Computed values

Within PBEsol, a (010) surface slab of Cl1 K1 O3 (t ≈ 11 Å, outermost O atoms replaced with Se) is found to have a conduction band minimum below the vacuum level of 3.6 eV.
Experiment gives PbSe (Fm-3m) an electron affinity of 4.2 eV. Within rev-vdW-DF2, a sheet of PbSe (space group Cmcm) (1 layer) is found to have a conduction band minimum below the vacuum level of 3.3 eV.
the (11-20) trigonal ordered Hg0.5Zn0.5S surface (space group P3m1) (thickness t = 7.9 Å) was studied in PBEsol, where its conduction band minimum below the vacuum level equals 4.4 eV.
Within PBE, a sheet of MoSe2 is found to have a conduction band minimum below the vacuum level of 3.9 eV.
the (110) orthorhombic ordered K0.5Na0.5LiTe surface (space group Pmma) (thickness t = 9.3 Å) was studied in PBEsol, where its conduction band minimum below the vacuum level equals 2.2 eV.
The (101) surface of γ-SnF2 (space group P41212) (8.6 Å film) was studied in HSE06, where its conduction band minimum below the vacuum level equals 2.1 eV.
the (111) antifluorite Li2Te surface (space group Fm-3m) (thickness t = 11.3 Å) was studied in r2SCAN+D3(BJ), where its conduction band minimum below the vacuum level equals 1.5 eV.
the (11-20) rhombohedral ordered InP0.4As0.6 surface (space group R3m) (thickness t = 8.6 Å) was studied in rev-vdW-DF2, where its conduction band minimum below the vacuum level equals 4.3 eV.
Within PBE+D3(BJ), the (100) tetragonal Cs1 Li1 O4 Te1 surface (space group I-4) (thickness t = 12.1 Å) is found to have a conduction band minimum below the vacuum level of 3.9 eV.
Within PBEsol+D3(BJ), the (110) β-HgS surface (thickness t = 16.7 Å) is found to have a conduction band minimum below the vacuum level of 5.2 eV.
Within PBEsol, the (001) tetragonal Cu4 S4 Ti1 surface (space group I-42m) (thickness t = 10.5 Å) is found to have a conduction band minimum below the vacuum level of 4.8 eV.
A freestanding sheet of hexagonal In1 Te1 (space group P6_3/mmc) (N = 2 layers) was studied in PBE+D3(BJ), where its conduction band minimum below the vacuum level equals 4.1 eV.